First-principles data

formula & space group & case & theory & remark & result & experiment \\
\hline
Al1 As3 Ga2 & P3m1 & - & PBE & - & formation energy -0.4 eV per atom & - \\
MgAl2S2Se2 & R-3m & -0.8% biaxial strain in the (0001) plane & LDA & - & mean electron effective mass 0.19 electron masses & - \\
Br2 N2 Sr2 Ti1 & I4/mmm & - & RPBE & - & calculated band gap 0.2 eV & - \\
Al1 Ga2 In1 O6 & R3 & +2.4% biaxial strain in the (0001) plane & revTPSS & doubtful & hole mass (harmonic mean over directions) 1.712 m_e & - \\
Au1 Cu3 Sb4 & P2/m & - & PBEsol & - & calculated band gap 0.0 eV & - \\
Fe6 Mg1 P4 & P6̄m2 & - & PBE & - & formation energy -0.6 eV per atom & - \\
Cd2 Ge1 O6 Si1 & R3 & +2.4% uniaxial strain along [0001] & r2SCAN+rVV10 & - & calculated smallest direct gap 2.699 eV & - \\
Ge1 In1 Sb1 Se4 & - & free-standing 2D crystal, on the lattice of GeBiSbSe4 & rev-vdW-DF2 & - & mean distance to the nearest neighbour 2.751 Å; height between the outermost atoms 10.08 Å; mean distance from the In site to its 6 nearest neighbours 2.822 Å & - \\
Ca1 O8 Pb1 Pt3 & R3m & +3% uniaxial strain along [11-20] & HSE06@PBE & - & calculated smallest direct gap 1.772 eV & - \\
CaCl2-type CaBr₂ & Pnnm & +1.2% biaxial strain in the (100) plane & MACE-MPA-0 (machine-learned potential) & without LO-TO splitting & highest zone-center phonon frequency 193 cm⁻¹ & - \\
Ge2 Mn2 O7 Rb2 & P3̄1m & - & PBE+U & - & volume 14 Å³ per atom & - \\
Fe1 Ni1 & R3̄m & -1% uniaxial strain along [0001] & PBEsol & - & lattice constant a 2.478 Å; lattice constant c 12.09 Å; density 8.880 g/cm³; mean distance to the nearest neighbour 2.471 Å; shortest distance from Fe to its first shell of neighbours 2.471 Å; longest distance from Fe to its first shell of neighbours 2.478 Å & unstrained Fe1 Ni1 (tetrataenite, P4/mmm): density 8.28 g/cm³ \\
Co1 Fe3 Ni2 & P4/mmm & +1% biaxial strain in the (001) plane & PBE & - & strain normal to the (001) plane -1.222 % & - \\
LiCa2LuTi4O12 & I4/mmm & at 4 GPa & LDA & - & lattice constant a 5.339 Å; lattice constant c 15.06 Å; density 4.994 g/cm³; mean distance to the nearest neighbour 2.024 Å; mean distance from the Lu site to its 12 nearest neighbours 2.615 Å & - \\
Co1 Ni2 Pt1 & P2/m & - & PBEsol & - & net magnetic moment 0.9 μB per atom & - \\
ordered Si₀.₅Ge₀.₂₅Sn₀.₂₅ & P4̄m2 & -3% uniaxial strain along [001], other dimensions held & PBEsol & without LO-TO splitting & highest zone-center phonon frequency 385 cm⁻¹ & - \\